Calculated properties

| Formula | Space group | Case | Method | Remark | Result |
|---|---|---|---|---|---|
| NaAgGa2Te4 | I-42m, No. 121 | - | PBEsol | - | mass per unit volume 5.142 g/cm^3; average nearest-neighbor distance 2.700 Å; a-axis length 6.055 Å; unit-cell edge length c 13.75 Å; mean nearest-neighbour (NN) distance of gallium for a coordination number of 4 2.650 Å |
| Hf2Ta3VC6(100) surface | C2/m, No. 12 | 14.1 Å film | PET-OMat-S (machine-learned potential) | - | E_surf 3.06 J/m² |
| TiNbCN | I41md | - | SevenNet-0 (machine-learned potential) | - | min. optical phonon freq. at Γ (imag. as negative) 133.4 cm-1 |
| Sr3Ag2Zn2P4 | P-3m1, No. 164 | Se incorporated on the P sublattice (4-fold site), 1 in 16 | PBEsol | - | near-Fermi-level density of states (DOS, window half-width ≈ 0.4 eV) 0.167 states/eV per atom |
| CuBiO2(010) surface | C2/m, No. 12 | 9.0 Å film | vdW-DF2 | - | ionization potential 4.81 eV |
| Mn2Fe5Co(100) surface | I4mm, No. 107 | 7.9 Å film | r2SCAN | doubtful | work function Φ 4.42 eV |
| ZrNbN | P4/nmm, No. 129 | - | PET-OMat-S (machine-learned potential) | - | formation enthalpy -1.17 eV per atom |
| Y2ZnGa3 | P3m1, No. 156 | - | PBEsol | - | min. optical phonon freq. at Γ (imag. as negative) 84.43 cm-1 |
| copper(I) tetracyanoborate (CuBC4N4) | P-43m, No. 215 | Te incorporated on the Cu sublattice, 1 in 4 | PBEsol | - | a-axis length 5.500 Å; ⟨d⟩ from the doped site to its 4 NNs 2.620 Å; ΔV/V (per-atom volumes) 7.277 % |
| Ir2Pt | Cmcm, No. 63 | Ni incorporated on the Pt sublattice, 1 in 12 | r2SCAN | - | substitutional energy -0.10 eV |
| BaY4In5 | P4/mmm, No. 123 | - | r2SCAN | - | atomic volume 28.6 Å3/atom |
| SrCF(010) surface | C2/m, No. 12 | 6.1 Å film | SevenNet-0 (machine-learned potential) | - | E_surf 0.52 J/m² |
| Bi2Sb4S3Te6 | Cm, No. 8 | sheet, 1 layer | r2SCAN+D3(BJ) | - | cleavage energy 0.30 J/m² |
| Mg3IrAu2 | P4/mmm, No. 123 | - | MS0 | - | near-Fermi-level density of states (DOS, window half-width ≈ 0.2 eV) 0.276 states/eV per atom |
| Mg2Zn4SSe5 | P3m1, No. 156 | - | SevenNet-l3i5 (machine-learned potential) | - | G_H 18.09 GPa; Young's modulus (Voigt–Reuss–Hill average) 48.70 GPa; single-crystal elastic constant C11 77.06 GPa; single-crystal elastic constant C12 41.64 GPa; single-crystal elastic constant C13 34.66 GPa; single-crystal elastic constant C33 99.43 GPa |
| CmAs(001) surface | Fm-3m, No. 225 | 5.8 Å film | r2SCAN | - | work function Φ 3.45 eV |
| Ta2BP | P63/mmc | (11-20) surface, 8.3 Å film | HSE06 | - | near-Fermi-level density of states (DOS, window half-width ≈ 0.2 eV) 0.372 states/eV per atom |
| MgAg2Sn | P4/mmm, No. 123 | In incorporated on the Sn sublattice, 1 in 8 | PBEsol | doubtful | substitutional energy 0.01 eV |
| TaNO | C2/m | Bi substituting for Ta (next to 4 N and 2 O), 1 in 16 | PET-OMat-S (machine-learned potential) | - | substitutional energy 7.25 eV |
| Mg2ZrO4 | I41/amd | Se substituting for O, 1 in 16 | mBJ | - | computed largest energy gap near the Fermi level 3.689 eV; computed energy gap between occupied and unoccupied states 3.689 eV |
| Y2Sb(110) surface | Pnma, No. 62 | 7.6 Å film | SOGGA | doubtful: it includes the strain energy of another functional's geometry | E_surf 1.14 J/m² |
| NpIrSn | P-62m | (10-10) surface, 6.3 Å film | LDA | - | work function Φ 3.46 eV |
| TaPtSe2Te2 | P-3m1, No. 164 | neutral Se-site vacancy, 24-atom cell | r2SCAN+rVV10 | - | mean outward NN displacement Δr around the defect 0.043 Å; displacement d_max of the most displaced host atom 0.075 Å |
| ZrTiPd | I4mm, No. 107 | Hf incorporated on the Ti sublattice, 1 in 9 | WC | doubtful: it includes the strain energy of another functional's geometry | substitutional energy -0.08 eV |